- Sr2MgF6 [#139]: hybrid DFT (HSE06) average volume per atom 14 Å³/atom
- Pd5In6 [P4/mmm]: DFT (PBE) magnetization M 0.0 μ_B/atom
- Sr8Mn2As2O7 [#166]: DFT (r2SCAN) maximum on-site magnetic moment 3.68 μB, magnetization 0.00 T, min(E_non-FM) − E_FM -285 meV per magnetic atom
- RbTlSe2 [#140]: DD-r²SCANH with spin-orbit coupling calculated band gap E_g 2.1 eV
- ordered Mg0.8Hg0.2S [#164]: r²SCAN+rVV10 average volume per atom 19 Å³/atom
- La2Ru2Cd [#127]: DFT (r2SCAN) formation energy per atom -0.2 eV atom⁻¹
- Cs2ClF2 [#140]: DFT (r2SCAN) magnetization M 0.0 μ_B/atom
- Nb5Se2 [#139]: DFT (r2SCAN) density 7.61 g/cm^3, formation energy ΔE_cp relative to the most competing phases 9 meV per atom, atomisation energy per atom 5.84 eV atom⁻¹, density of states at the Fermi level 0.67 per eV per atom